Within HSE06, Ge2SeTe (Cm) is found to have a lattice constant a of 7.518 Å, a lattice constant b of 4.053 Å, a lattice constant c of 6.991 Å, a density of 5.771 g/cm³, a mean distance to the nearest neighbour of 2.674 Å and a β of the conventional cell of 108.1 °.
Ba2MoWO6 (Fm-3m, cubic) was studied in r²SCAN+SOC, where its net moment equals 0.20 μB/atom.
Within HSE06, a (0 0 1) slab of CsAuTe2Se (C2/c, monoclinic) (11.4 Å slab) is found to have an electron affinity of 3.45 eV.
Within PET-OMat-S (machine-learned potential), Hf substituting for V in VCo3 (Pm-3m) (1 in 8) is found to have a substitution energy of -0.20 eV.
Within optB88-vdW, the (110) surface of MnRh5In4 (P4/mmm) (4.5 Å film) is found to have a density of states within about 0.2 eV of the Fermi level of 0.780 states/eV per atom, a spin polarisation near the Fermi level of 8.60 % and a largest spin moment on one atom of 3.810 μB.
Within HSE06, rock-salt CaTe (Fm-3m) (remark: doubtful: the differences between the cells may be largely numerical noise or rounding) is found to have an elastic constant C11 of 88.16 GPa and an elastic constant C12 of 14.84 GPa.
Within PBEsol, a (1 1 0) slab of Fe5Sb4 (I4/m, tetragonal) (19.6 Å slab) is found to have a surface energy of 0.67 J/m2.
Within r2SCAN, a (11-20) slab of Rb4BeP2 (R-3m, rhombohedral) (11.5 Å slab) is found to have a surface energy of 0.31 J/m2.
Within PBEsol, a film with its surfaces parallel to the (110) planes of Ba2AuSb (ca. 12 Å thick, in the ordered crystal's own setting) is found to have an electron affinity of 2.62 eV.
Within rev-vdW-DF2, an atomically thin sheet of cadmium chloride (CdCl2) (R-3m, rhombohedral) (1L) is found to have an ionization energy of 8.13 eV.
Si6GeSn5 (Cm) was studied in BEEF-vdW, where its density of states within about 0.4 eV of the Fermi level equals 0.115 states/eV per atom.
Within PBEsol, Lu4Te3SO3 (C2, monoclinic) is found to have an energy of formation of -2.28 eV/atom.
Within r2SCAN, a (0001) slab of NiSn3 (P63/m, hexagonal) (5.9 Å slab) is found to have a surface energy of 0.44 J/m2.
Within r²SCAN+rVV10, the point defect Co_{Hg} in hexagonal mercuric oxide (8.33% Co-doped) is found to have a net spin moment of the cell of 3.001 μB and a largest spin moment on one atom of 2.494 μB.
A (0 1 0) slab of Ag2CdSiSSe3 (Cm, monoclinic) (4.1 Å slab) was studied in PBEsol, where its calculated band gap equals 1.99 eV.
In substituting for Ga in Mg5GaSn (P4/mmm) (1 in 8) was studied in PBEsol (remark: doubtful), where its density of states within about 0.4 eV of the Fermi level equals 0.291 states/eV per atom.
The point defect P_{O} (site 1 of 3) in NaH3N2C2O3 (P21/m, monoclinic) (site fraction 1/12) was studied in LDA, where its calculated gap between filled and empty levels equals 0.308 eV.
Ir4Ni5 (I4/mmm, tetragonal) was studied in LDA (VWN), where its calculated band gap equals 0.00 eV.
Within r²SCAN+SOC, Zr2MgTi5Ru4 (I4/mmm, tetragonal) (middle impurity pair) (remark: doubtful: it includes the strain energy of another functional's geometry) is found to have an interaction energy of the pair (negative for attraction) of 0.005 eV.
A (0 0 1) slab of ordered PbS0.5Se0.5 (I41/amd, tetragonal) (9.0 Å slab) was studied in HSEsol (remark: doubtful: it includes the strain energy of another functional's geometry), where its surface energy equals 0.30 J/m2.
Within HSE06, the point defect Al_{Si} (next to 2 Hf, 2 Mo and 2 Pt) in HfMoPt4Si6 (Pm, monoclinic) (site fraction 1/12) is found to have a density of states within about 0.4 eV of the Fermi level of 0.222 states/eV per atom.
The point defect In_{Zn} in BaLa2ZnS5 (I4/mcm, tetragonal) (site fraction 1/4) was studied in r2SCAN, where its lattice constant a equals 8.021 Å, its lattice constant c equals 13.83 Å, its mean distance from the doped site to its 4 nearest neighbours equals 2.401 Å and its change in volume per atom equals 1.419 %.
Within LDA, the point defect V_{Zr}^{0} (next to 1 Hf, 12 Zn and 3 Zr) in ordered Hf0.25Zr0.75Zn2 (P3m1, trigonal) (relative to the pure elements, supercell of 36 atoms) (remark: doubtful: it includes the strain energy of another functional's geometry) is found to have a defect formation energy of 2.07 eV.
Within r2SCAN, RbMgIrCl6 (P312) (remark: doubtful) is found to have a mean electron mass of 5.61 m_e.